Computed values

HSE06 hybrid DFT gives Si on Ga's site next to a vacancy of Ga in zinc-blende GaP (F-43m) (charge +1, spin 3/2, about Cs symmetry, nucleus: P with 4 Ga at 2.36 to 2.37 Å, 3.79 Å from the atom with the most spin, mean of 2 alike) (remark: the ground state is unsure; the isotropic part lacks core polarization) an isotropic hfcc a(³¹P) of 12.1 MHz and an anisotropic part of the ³¹P hyperfine tensor, (A∥ − a_iso)/2 of 6.49 MHz.
PBEsol on HSE06 geometries gives P(In)–Si(In) in InP (indium(III) phosphide) (charge +2, spin 1/2, about Cs symmetry, nucleus: P with 1 P at 2.25 Å and 3 In at 2.63 to 2.66 Å, 4.29 Å from the atom with the most spin) (remark: the isotropic part lacks core polarization; in a test radical the isotropic part was over 25% off the all-electron value) an isotropic hfcc a(³¹P) of 88.9 MHz and an anisotropic part of the ³¹P hyperfine tensor, (A∥ − a_iso)/2 of 23.1 MHz.